DFT results

When Pd2CuAu3In3 (space group P-62m) is calculated with r2SCAN meta-GGA, the Pd 4d PDOS per atom integrated over occupied states is 9.4, the centroid of the occupied Pd 4d PDOS (EF = 0) is -3.09 eV, the Cu 3d PDOS per atom integrated over occupied states is 9.8, the centroid of the occupied Cu 3d PDOS (EF = 0) is -2.74 eV, the Au 5d PDOS per atom integrated over occupied states is 9.7 and the centroid of the occupied Au 5d PDOS (EF = 0) is -4.88 eV.
We ran HSE06 hybrid DFT on Cu2SnF8 (space group C2/m) and found that its largest sphere-integrated Cu moment magnitude is 0.82 μB.